Formula; Space group; Functional; Hole effective mass (harmonic mean over directions) [mₑ]; Voigt–Reuss–Hill shear modulus [GPa]; Hill Young's modulus EH [GPa]; Elastic modulus C11 [GPa]; Elastic modulus C12 [GPa]
CsHSe; R3m, no. 160; PBEsol; 0.816; 3.21; 8.72; 21.22; 10.46